Simulation summary

FePd3Ni4 (Immm) | EAM (force field) | Voigt–Reuss–Hill shear modulus 49.90 GPa | VRH-averaged elastic modulus E 135.0 GPa | νH 0.353 | longitudinal sound speed in the polycrystalline material 4.689 km/s | isotropic aggregate VS 2.235 km/s | θD from the mean sound velocity 321.0 K